[r2SCAN meta-GGA] La6Ga11TaO28 in C2: G = 43 GPa, Young's modulus (Y) = 116 GPa
[r2SCAN meta-GGA] ordered Hf₀.₂₅Ti₀.₇₅B₂ in No. 191: calculated density = 6.38 g cm⁻³, formation energy with respect to competing phases = 9 meV/atom, atomisation energy per atom = 6.92 eV/atom, Fermi-level density of states = 0.12 per eV per atom